Computed values

crystal  symmetry  system  functional  result
PtHfSi  No. 216  at 7.5 GPa  GLLB-SC  theoretical VBM–CBM gap 1.73 eV
MoNb3W4  No. 8  -  DFT-HSE06  electronic DOS in a window of about ±0.4 eV centered on the Fermi energy 0.455 states/eV per atom; excess enthalpy over a mechanical mixture of P21/m WMo and P21/m WNb -38.86 meV atom⁻¹
Sn3Se4  No. 55  -  DFT-PBEsol  electronic DOS in a window of about ±0.4 eV centered on the Fermi energy 0.159 states/eV per atom; VRH shear modulus G 18.27 GPa; E_VRH 44.88 GPa; polycrystalline Poisson's ratio ν (Hill average) 0.228; speed of sound (longitudinal, polycrystalline) 2.995 km/s; polycrystalline shear wave velocity 1.777 km/s
Hf3ZrGe4Sb4  I4mm  at 4 GPa  DFT-r2SCAN  electronic DOS in a window of about ±0.4 eV centered on the Fermi energy 0.308 states/eV per atom